Simulation summary

Within DFT (r2SCAN), Sc5ZrP6 [C2/m] is found to have a minimum nearest-neighbour distance of 2.651 Å.
Within DFT (r2SCAN), monoclinic YWN$_3$ [C2/c] is found to have a minimum nearest-neighbour distance of 1.786 Å.
Within DFT (r2SCAN), monoclinic Ba$_8$CuGa$_2$ [C2/m] is found to have a minimum nearest-neighbour distance of 3.373 Å.
LaYFe2CGe2 [Cm] was studied in DFT (PBEsol), where its minimum nearest-neighbour distance equals 1.769 Å.
monoclinic Ba$_3$Pd$_2$Cu$_2$ [C2/m] was studied in DFT (r2SCAN), where its minimum nearest-neighbour distance equals 2.515 Å.
monoclinic LaPd$_2$Sn$_2$ [C2/m] was studied in DFT (r2SCAN), where its minimum nearest-neighbour distance equals 2.653 Å.
RbCrCl3 [C2/c] was studied in hybrid DFT (HSE06) (remark: not the ground state), where its minimum nearest-neighbour distance equals 2.380 Å.
Within DFT (PBEsol), monoclinic Zr$_4$NiS$_8$ [C2/m] is found to have a minimum nearest-neighbour distance of 2.385 Å.
Within DFT (PBEsol), monoclinic Au [C2/m] is found to have a minimum nearest-neighbour distance of 2.866 Å.
Within hybrid DFT (HSE06), beta-CsBiS$_2$ [P2$_1$/c] is found to have a minimum nearest-neighbour distance of 2.519 Å.
CsPbAs [R3m] was studied in hybrid DFT (HSE06), where its minimum nearest-neighbour distance equals 2.848 Å.
BaIrCu [C2/m] was studied in DFT (r2SCAN), where its minimum nearest-neighbour distance equals 2.443 Å.
monoclinic RbK2SnSb3 [#8] was studied in DFT (PBEsol), where its minimum nearest-neighbour distance equals 2.869 Å.
Within DFT (r2SCAN), Ca4IrCu [C2/c] is found to have a minimum nearest-neighbour distance of 2.880 Å.
monoclinic Ca$_2$Pd$_2$Bi [C2/c] was studied in DFT (r2SCAN), where its minimum nearest-neighbour distance equals 2.688 Å.
monoclinic Sc$_5$Co$_2$ [C2/c] was studied in DFT (r2SCAN), where its minimum nearest-neighbour distance equals 2.432 Å.
monoclinic In$_6$Ga$_2$Bi [C2/m] was studied in DFT (PBEsol), where its minimum nearest-neighbour distance equals 3.041 Å.
Ba2V2O7 [C2/m] was studied in hybrid DFT (HSE06), where its minimum nearest-neighbour distance equals 1.668 Å.
monoclinic BaCuSbSe$_3$ [P2$_1$/m] was studied in hybrid DFT (HSE06), where its minimum nearest-neighbour distance equals 2.500 Å.
monoclinic Nb$_2$VC$_2$ [C2/m] was studied in DFT (r2SCAN), where its minimum nearest-neighbour distance equals 1.982 Å.
Within DFT (r2SCAN), Y2Pt6Si [C2/m] is found to have a minimum nearest-neighbour distance of 2.388 Å.
Within DFT (r2SCAN), Ta2W4Mo [Cm] is found to have a minimum nearest-neighbour distance of 2.747 Å.
monoclinic RbCuO$_2$ [C2/c] was studied in DFT (r2SCAN), where its minimum nearest-neighbour distance equals 1.827 Å.
monoclinic GaAl$_2$P$_2$Sb [Cm] was studied in hybrid DFT (HSE06), where its minimum nearest-neighbour distance equals 2.373 Å.
monoclinic LaY$_5$As$_6$ [C2/m] was studied in DFT (r2SCAN), where its minimum nearest-neighbour distance equals 2.887 Å.
Within hybrid DFT (HSE06), monoclinic Ba$_2$In$_2$O$_5$ [C2/m] is found to have a minimum nearest-neighbour distance of 2.036 Å.
monoclinic Sr$_3$Pd$_2$Ge$_4$ [C2/m] was studied in DFT (r2SCAN), where its minimum nearest-neighbour distance equals 2.434 Å.
YFeF6 [C2/m] was studied in DFT (PBEsol), where its minimum nearest-neighbour distance equals 1.926 Å.
monoclinic Au$_4$Ag$_3$Sn$_2$ [C2/m] was studied in DFT (PBEsol), where its minimum nearest-neighbour distance equals 2.856 Å.
Within hybrid DFT (HSE06), monoclinic AgZnGaTe$_3$ [Cm] is found to have a minimum nearest-neighbour distance of 2.584 Å.
Within DFT (PBEsol), Ni8Cu3 [C2/m] is found to have a minimum nearest-neighbour distance of 2.425 Å.
The (110) surface plane of cubic CaLaInGa [F$\bar{4}$3m] (8.0 Å thick film) was studied in DFT (r2SCAN) (remark: doubtful: the cell's symmetry or starting geometry may have kept it from a lower structure), where its minimum nearest-neighbour distance equals 3.195 Å.